## additional H atom in a-Cu<sub>50</sub>Zr<sub>50</sub>, one supercell, highest-energy transition state of the easiest percolating path, with Zr atoms at 1.91, 1.92 and 1.92 Å
r2SCAN results
remark: a learned potential made the glass
q<sub>Bader</sub>(H): -0.78 e
estimated partial volume per H atom: 3.3 Å³
change in the cell's magnetic moment on adding H: -0.08 μB
largest displacement of any host atom (here Zr): 0.12 Å

## a-InGaZnO<sub>4</sub> (low density, 4.75 g/cc), O atom (bonded to 2 Ga and 1 Zn; 2.67 Å from the defect) at interstitial H (charge -1; as a hydroxyl; nearest metals Ga at 2.3 Å, Zn at 2.5 Å, Ga at 2.7 Å, Ga at 2.8 Å and Zn at 3.0 Å)
r2SCAN results
remark: such values missed their lab check; a learned potential made the glass; it may ionize in a larger cell; metals trap two of the electrons, and in HSE06 such forms are almost never as stable as charge +1; includes a lasting rearrangement of the glass
oxygen-17 quadrupolar coupling C_Q: 4.94 MHz
EFG tensor asymmetry: 0.69

## wurtzite Al0.75Sc0.25N with La on 4.17% of the cation sites, stress-free, one quasi-random Al34Sc12La2N48 cell
r2SCAN+rVV10 results
static relative permittivity ε<sub>r</sub> normal to c at constant strain: 9.96
clamped static relative permittivity along the c axis: 12.96

## decomposition of adsorbed CHNH<sub>2</sub> to adsorbed NH<sub>2</sub> and adsorbed CH on the Mo(321) surface
r2SCAN+rVV10//rev-vdW-DF2 results
remark: the same calculation in rev-vdW-DF2 missed its lab check
intrinsic activation energy of the surface step, from the adsorbed reactant: 0.54 eV

## α-cristobalite SiO2(101) with 4.9 single silanols per nm², loss peak (mostly the O-H stretch of OH bonded to Si) in the infrared difference spectrum (after less before, reacting groups only, field normal to the surface, 20 cm-1 line width) of the step Mo(CO)6 → Mo(CO)5* + CO, 1.6 nm² cell
r2SCAN+rVV10 results
remark: not checked against measurements; the product may have lower forms
loss of infrared intensity per cell, expressed as that of a single line of equal height: 9.1 km/mol

## Ru(cyclo-CCHCHCHCH)* → Ru* + cyclo-CCHCHCHCH* on Ru(10-11)
harmonic transition-state theory on r2SCAN+rVV10//rev-vdW-DF2 results
remark: the same calculation in rev-vdW-DF2 missed its lab check on barriers
log10(k<sub>f</sub>/s⁻¹) at 200 °C: 5.6
log10(k<sub>f</sub>/s⁻¹) at 300 °C: 7.0
log10(k<sub>f</sub>/s⁻¹) at 400 °C: 7.9
log10 k<sub>b</sub> (s⁻¹ per site, unit coverages) at 300 °C: 6.7

## aqueous cleavage of the Si-Si bond of SiH(NH2)2-SiH3 (a cluster model of silicon-rich nitride) by HF2⁻, with 3 extra explicit water molecules and 1 M etchant, via an associative route
LC-ωPBE-D3(BJ)/SMD//B3LYP-D4 results
remark: this method missed its lab check; probably overstates the barrier, as another protonated group would leave first
overall free-energy barrier ΔG‡ (25 °C, largest climb from the reactants or any earlier minimum): 71.9 kJ mol⁻¹
log10 k (Eyring, per bond, k in s⁻¹, 25 °C, 1 M etchant): 0.2

## gaseous SiH3Ph, name: phenylsilane
ωB97M-V//ωB97X-D3(BJ) results
ΔE for cation relaxation from the neutral equilibrium structure: -0.19 eV